Computed values

According to HSE06//r2SCAN+rVV10, 3.0 HCl/nm² adsorbed on hydroxylated monoclinic ZrO<sub>2</sub>(-111) with an initial bridging-OH coverage of 4.5 nm⁻² (1.33 nm² surface cell) (remark: a rebuilt layer, which a real surface needn't reach) has a vacuum potential energy step change from the unmodified surface, relative to the deep-slab potential of 1.06 eV. According to RPBE//r2SCAN+rVV10, initially bare α-Al2O3(1-102), after replacing 8.2 O per nm² by S (1.22 nm² surface cell) (remark: a rebuilt layer, which a real surface needn't reach) has a vacuum potential energy step change from the unmodified surface, relative to the deep-slab potential of 2.12 eV.